orthorhombic Bi2InSbTe6(010) (No. 44) (9.5 Å film) was studied in PBEsol (remark: doubtful: the cells may differ in a second way, such as a distortion that only some of them made, so their differences needn't come from the stated change), where its surface energy equals 0.24 J/m2.